At the HSE06 level, Zn3Hg2MgS6 in P3m1 shows a formation enthalpy of -0.80 eV atom⁻¹.

According to r2SCAN, GaVO3 in R-3 has a formation enthalpy of -2.33 eV atom⁻¹.

According to r2SCAN, AsB3O6 in C2 has a formation enthalpy of -2.25 eV atom⁻¹.

According to PBEsol, Pb3Si4Ge in Pm has a formation enthalpy of 0.32 eV atom⁻¹.

According to r2SCAN, Fe2MnS4 in C2/m (remark: doubtful: it relaxed to a cell whose proportions differ from the given one's by over 8%) has a formation enthalpy of -0.57 eV atom⁻¹.

According to r2SCAN, Cd2Co2Ge in P-3m1 has a formation enthalpy of 0.18 eV atom⁻¹.

According to r2SCAN, SnPtZr in P-62m has a formation enthalpy of -0.89 eV atom⁻¹.

According to HSE06, Al2B4AsP3Sb2 in Cm has a formation enthalpy of -0.07 eV atom⁻¹.

At the r2SCAN level, InAgRbF6 in C2 shows a formation enthalpy of -2.31 eV atom⁻¹.

At the r2SCAN level, Hg2Cd2SeTe3 in Amm2 shows a formation enthalpy of -0.40 eV atom⁻¹.

According to optB86b-vdW, Cu4PdNb in F-43m has a formation enthalpy of -0.08 eV atom⁻¹.

According to GAM, Ni2TiGe in P6_3/mmc has a formation enthalpy of -0.45 eV atom⁻¹.

According to MACE-MPA-0 (machine-learned potential), AuLiPd6Pt4 in I4/mmm has a formation enthalpy of -0.13 eV atom⁻¹.

At the optB88-vdW level, WC2 in R-3m (remark: doubtful: it includes the strain energy of another functional's geometry) shows a formation enthalpy of 1.15 eV atom⁻¹.

According to PBEsol, ZnAu3W2 in P4/mmm has a formation enthalpy of 0.21 eV atom⁻¹.

According to PBEsol, CdZn2W3Ge6 in Fmmm has a formation enthalpy of 0.40 eV atom⁻¹.

According to SevenNet-0 (machine-learned potential), SrLa2S2H4 in I4/mmm has a formation enthalpy of -1.25 eV atom⁻¹.

According to revTPSS, Ga2Ag2Y in I4/mmm has a formation enthalpy of -0.41 eV atom⁻¹.

According to vdW-DF2, CaHgO2 in P63/mmc has a formation enthalpy of -1.99 eV atom⁻¹.

According to r2SCAN, ZnBeS2 in Pmc2_1 has a formation enthalpy of -1.08 eV atom⁻¹.

According to PBEsol, NbZnLaSrO6 in P1 has a formation enthalpy of -2.82 eV atom⁻¹.

According to MS0, ScGaCO in P63mc has a formation enthalpy of -1.48 eV atom⁻¹.

At the SevenNet-0 (machine-learned potential) level, Sn3V in I4/mmm shows a formation enthalpy of 0.27 eV atom⁻¹.

At the PBEsol level, Ga2Au2HfSr in P-6m2 shows a formation enthalpy of -0.65 eV atom⁻¹.

According to r2SCAN, V2NP in P63/mmc has a formation enthalpy of -0.99 eV atom⁻¹.

According to HSE06, NiZrSi in C2/m has a formation enthalpy of -0.87 eV atom⁻¹.

At the HSE06 level, CoTe5 in P2/m (remark: doubtful: it relaxed to a cell whose proportions differ from the given one's by over 8%) shows a formation enthalpy of 0.08 eV atom⁻¹.

According to PBEsol, MoZr2C2N in P-3m1 has a formation enthalpy of -0.99 eV atom⁻¹.

At the r2SCAN level, BiK2CsF6 in R3 shows a formation enthalpy of -2.83 eV atom⁻¹.

According to PBEsol, HfRh4Zn2Al in P4/mmm has a formation enthalpy of -0.82 eV atom⁻¹.

At the r2SCAN level, CaMg4Ge3 in P4/mmm shows a formation enthalpy of -0.42 eV atom⁻¹.

At the LAK level, Pb2Cr in I4/mmm (remark: not the ground state) shows a formation enthalpy of 0.26 eV atom⁻¹.